Computed values

Calculations on In2Ge2O7 (space group C2/m) (temperature: 300) with PET-OMat, anharmonic (SCPH), static frequency at 300 K, on a structure that the potential relaxed and DFT didn't yield a static-limit frequency of the softest q = 0 optical phonon at 300 K from SCPH with a machine-learned force field of 58 1/cm.
With Meep, on r2SCAN, we obtain for Sc2MgZn3 (space group P-3m1) a wire-grid extinction ratio (ER) at λ = 365 nm of 28.7 dB and a wire-grid polarizer transmittance at 365 nm of 66 %.
With r2SCAN+rVV10, we obtain for Cd1 Cl1 Nb1 O3 (space group Pnma) a modulus of rigidity (G) of 26 GPa and a modulus of elasticity of 70 GPa.
With DFT-r2SCAN, we obtain for Sr4N2Cl5 (space group Immm) an energy of the first peak relative to the first inflection point of 0.4 eV.
With r2SCAN+U with independent particles and r2SCAN+U's gap, where absorption reaches 1 per μm, we obtain for Ruddlesden–Popper Sr3V2O7 (remark: by direct transitions alone, 1.96 eV above the indirect gap) a photon energy at which the absorption coefficient reaches 1 μm⁻¹ of 2.46 eV.
With DFT-r2SCAN, we obtain for Ca5 H1 Sn3 (space group I4/mcm) (remark: the magnetic order is undecided) a largest atomic magnetic moment of 0.07 μB, a saturation magnetisation μ_0M_s of 0.03 T, a magnitude of the spin polarisation of the Fermi-level density of states of 17 % and an energy change from FM to the most stable non-FM ordering of 1 meV per magnetic atom.
Calculations on O1 Rh1 Zr3 (space group Cmcm) with r2SCAN+rVV10 (remark: without scattering by electrons; metallic, and in good metals electrons carry most of the heat; the lattice part leaves out scattering by electrons, so may be too high) yield a BTE-calculated LTC along the a axis at 300 K using r2SCAN of 5.42 W m-1 K-1, a κ_lat,b (300 K, BTE, r2SCAN) of 3.69 W m-1 K-1, a κph ∥ c (300 K, BTE, r2SCAN) of 4.98 W m-1 K-1, an isotope-pure κph at T = 300 K, averaged over directions (BTE, r2SCAN) of 4.78 W m-1 K-1 and a LTC in the direction of easiest heat flow at 300 K from the phonon Boltzmann equation at the r2SCAN level of 5.42 W m-1 K-1.
With G₀W₀@r2SCAN, we obtain for Ga1 In3 Rh4 (space group Im-3m) a τe at 2 eV (G₀W₀) of 7.1 fs, an inelastic mean free path of electrons at 2 eV from one-shot GW of 7.6 nm, an inelastic mean free path of electrons at 5 eV from one-shot GW of 2.89 nm, a G0W0 hole lifetime at 2 eV of 6.2 fs and an inelastic mean free path (IMFP) of 2 eV holes from G₀W₀ of 1.8 nm.
With DFT-HSE06, we obtain for Ce1 Cs1 Cu1 S3 (space group Cmcm) (temperature: 300) a κL,c (300 K, BTE, HSE06) of 1.84 W m-1 K-1.
Calculations on the (100) surface of CaIr2GaSi (space group P4/nmm) with DFT-r2SCAN yield a surface energy σ of 1.6 J m⁻².
Calculations on PtGe2 (platinum digermanide) (space group Pnnm) with DFT-r2SCAN yield a spin polarization of the current (negative for minority spin) of 0.00 %, a lowest plasma frequency ωp along any direction of 3.90 eV, a highest Drude plasma frequency along any direction of 5.00 eV, a ρλ figure of merit of 17.1 10⁻¹⁶ Ω m², a best-axis resistivity scaling figure of merit ρ0 × λ of 14.0 10⁻¹⁶ Ω m² and a product of bulk resistivity and mean free path along the least favourable axis of 19.9 10⁻¹⁶ Ω m².
With G₀W₀@r2SCAN, we obtain for Br4 Cs1 Nb1 S1 (space group C2) a theoretical Eg,dir − Eg (G0W0, no excitonic effects) of 0.07 eV.